Simulation summary

| Compound | Symmetry | Functional | E_f [eV atom⁻¹] |
|---|---|---|---|
| Ag1 In5 Sc6 | P2/m | r²SCAN | -0.49 |
| Ga1 In1 Pd2 | P63/mmc | r²SCAN | -0.60 |
| C9H12N6O5 | P-1 | r2SCAN+rVV10 | -0.37 |
| Fe1 Mn2 Ru1 | P4mm | r²SCAN | -0.02 |
| Al1 Ni2 Ta1 | P63/mmc | r²SCAN | -0.49 |
| K2 Li2 S4 U1 | C2/m | r²SCAN | -1.68 |
| LiTlTeSe3 | Cmcm | r2SCAN+rVV10 | -0.47 |
| Cs2 Np3 O12 Pa1 | P-1 | r2SCAN+U | -3.08 |
| Ni21Zn2B20 | I4/mmm | r²SCAN | -0.26 |
| Se8 Sn1 Ti4 | R-3m | r²SCAN | -1.17 |
| La3 N1 Pd1 | P2/m | r2SCAN+rVV10 | -0.89 |
| Au1 Br4 Cu2 | P-42m | r2SCAN+rVV10 | -0.23 |
| Br6 Li1 Pa1 | C2 | r2SCAN+rVV10 | -1.62 |
| Au1 K3 Se13 | P2/c | r2SCAN+rVV10 | -0.46 |
| HfP2S6 | P42/m | r²SCAN | -0.78 |
| As1 Ni3 O8 V1 | C2/m | r2SCAN+U | -1.66 |